When O-site N with added H close to the a-Al$_{2}$O$_{3}$/a-InGa$_{3}$Zn$_{2}$O$_{8}$ interface (0.2 Å into the a-InGa$_{3}$Zn$_{2}$O$_{8}$ from interface 1) is calculated with HISS (remark: one site in one model; a metastable level in HSE06; the glass itself may hold the carrier; the passivant doesn't stay bonded at the defect; a nearby site is lower; a lower state of another sort isn't counted; includes a wider rearrangement of the stack; its depth differs with its charge; the same calculation in HSE06 missed its lab check), the transition level above valence band of amorphous InGa3Zn2O8 (+3/+2) is 2.90 eV.